DFT results

Within SevenNet-l3i5 (machine-learned potential), V2MnRu in #123 is found to have a minimum optical phonon frequency ω_min at the Γ point (imaginary modes negative) of 146.7 cm^-1.

Cd2SSe in #156 was studied in PBE, where its minimum optical phonon frequency ω_min at the Γ point (imaginary modes negative) equals 35.68 cm^-1.

Within PET-OMat-S+D3(BJ) (machine-learned potential), Sc4InN5 in C2/m is found to have a minimum optical phonon frequency ω_min at the Γ point (imaginary modes negative) of 131.7 cm^-1.

Within EAM (force field), CsCl-type MgPd (uniaxially strained by +3% along [001]) is found to have a minimum optical phonon frequency ω_min at the Γ point (imaginary modes negative) of 273.5 cm^-1.

KLaTi2O6 in #38 was studied in SevenNet-0+D3(BJ) (machine-learned potential), where its minimum optical phonon frequency ω_min at the Γ point (imaginary modes negative) equals 53.71 cm^-1.

Within r2SCAN, ScTlS2 in #194 (+2% (10-10) biaxial strain) is found to have a minimum optical phonon frequency ω_min at the Γ point (imaginary modes negative) of 29.45 cm^-1, a relative permittivity εr (electronic contribution, averaged over directions) of 7.776 and an orientationally averaged refractive index in the long-wavelength limit of 2.789.

Within PBEsol, t-ZrO2 (uniaxially strained by +3% along [110]) is found to have a minimum optical phonon frequency ω_min at the Γ point (imaginary modes negative) of 77.42 cm^-1, a relative permittivity εr (electronic contribution, averaged over directions) of 5.619 and an orientationally averaged refractive index in the long-wavelength limit of 2.370. When ZrO2 (tetragonal, P42/nmc) is measured, the refractive index is 2.05 (film, visible region, approximate). When unstrained ZrO2 (tetragonal, P42/nmc) is measured, the electronic permittivity is 4.9 (average over directions).

Within PBE+D3, hexagonal Li3P in P63/mmc is found to have a minimum optical phonon frequency ω_min at the Γ point (imaginary modes negative) of 129.4 cm^-1.

NbRe in #65 was studied in PBE, where its minimum optical phonon frequency ω_min at the Γ point (imaginary modes negative) equals 147.9 cm^-1.

Within PET-OMat-S+D3(BJ) (machine-learned potential), CuIn5S4Se4 in #35 is found to have a minimum optical phonon frequency ω_min at the Γ point (imaginary modes negative) of 38.35 cm^-1.

In2CH2 in I-4m2 (on the lattice of Y2CH2) was studied in PBEsol, where its minimum optical phonon frequency ω_min at the Γ point (imaginary modes negative) equals -661.0 cm^-1.

GaBAs2 in #160 (+2% (10-10) biaxial strain) was studied in PBE+D3, where its minimum optical phonon frequency ω_min at the Γ point (imaginary modes negative) equals 77.78 cm^-1.

Within r2SCAN+D3(BJ), w-AlN (+1.5% (0001) biaxial strain) is found to have a minimum optical phonon frequency ω_min at the Γ point (imaginary modes negative) of 254.8 cm^-1, a relative permittivity εr (electronic contribution, averaged over directions) of 4.220, an orientationally averaged refractive index in the long-wavelength limit of 2.054 and an extraordinary minus ordinary refractive index of 0.040. When unstrained AlN (P63mc) is measured, the electronic permittivity is 4.6 and the refractive index is 2.15 (at 413.3 nm).

SrPd2As2 in #123 was studied in PBE, where its minimum optical phonon frequency ω_min at the Γ point (imaginary modes negative) equals 86.18 cm^-1.

In5P3As2 in R3m was studied in SevenNet-l3i5 (machine-learned potential), where its minimum optical phonon frequency ω_min at the Γ point (imaginary modes negative) equals 35.94 cm^-1.

An ultrathin sheet of Bi2Te3 was studied in PBE, where its minimum optical phonon frequency ω_min at the Γ point (imaginary modes negative) equals 35.76 cm^-1.

Zr3VTi4Si8 in #25 was studied in MACE-MPA-0 (machine-learned potential), where its minimum optical phonon frequency ω_min at the Γ point (imaginary modes negative) equals -80.76 cm^-1.

Within PET-OMat-S (machine-learned potential), NbMoN2 in #156 is found to have a minimum optical phonon frequency ω_min at the Γ point (imaginary modes negative) of 90.59 cm^-1.

BiAl3O6 in #146 was studied in PBE, where its minimum optical phonon frequency ω_min at the Γ point (imaginary modes negative) equals 125.3 cm^-1.

Within MACE-MPA-0 (machine-learned potential), Zn4GaAl7 in #160 is found to have a minimum optical phonon frequency ω_min at the Γ point (imaginary modes negative) of 32.42 cm^-1.

double perovskite Ba2CaTeO6 was studied in PBE, where its minimum optical phonon frequency ω_min at the Γ point (imaginary modes negative) equals -57.20 cm^-1 and its relative permittivity εr (electronic contribution, averaged over directions) equals 3.968.

Within PBE, TaNbC2 in #166 ((0001) plane strained biaxially by +3%, remaining dimensions unchanged) is found to have a minimum optical phonon frequency ω_min at the Γ point (imaginary modes negative) of 71.02 cm^-1.

Within PET-OMat-S (machine-learned potential), AuHg3 in #223 is found to have a minimum optical phonon frequency ω_min at the Γ point (imaginary modes negative) of -33.08 cm^-1.

Within LDA, RuNiAl2 in #123 is found to have a minimum optical phonon frequency ω_min at the Γ point (imaginary modes negative) of 168.6 cm^-1.

CsCl-type LaHg in Pm-3m (+3% biaxial strain in the (001) plane) was studied in PBEsol, where its minimum optical phonon frequency ω_min at the Γ point (imaginary modes negative) equals 76.47 cm^-1.

Within PBE, CuCd2GaS4 in #121 (-3.6% (100) biaxial strain) is found to have a minimum optical phonon frequency ω_min at the Γ point (imaginary modes negative) of 58.10 cm^-1.

Within PBEsol, Al4PSbAs2 in #82 (+2.4% (001) biaxial strain) is found to have a minimum optical phonon frequency ω_min at the Γ point (imaginary modes negative) of 90.57 cm^-1.

InAlO3 in #12 was studied in SevenNet-0 (machine-learned potential), where its minimum optical phonon frequency ω_min at the Γ point (imaginary modes negative) equals -78.21 cm^-1.

ZrNb2WN4 in #8 was studied in MACE-MPA-0 (machine-learned potential), where its minimum optical phonon frequency ω_min at the Γ point (imaginary modes negative) equals 84.08 cm^-1.

Within PET-OMat-S (machine-learned potential), 3C-SiC in F-43m (+1% biaxial strain in the (111) plane, other dimensions held) is found to have a minimum optical phonon frequency ω_min at the Γ point (imaginary modes negative) of 755.5 cm^-1.

Within PET-OMat-S (machine-learned potential), TaNb3N4 in #25 is found to have a minimum optical phonon frequency ω_min at the Γ point (imaginary modes negative) of 171.2 cm^-1.

Within PBEsol, Sr6CN2Se in P4/mmm is found to have a minimum optical phonon frequency ω_min at the Γ point (imaginary modes negative) of -178.5 cm^-1.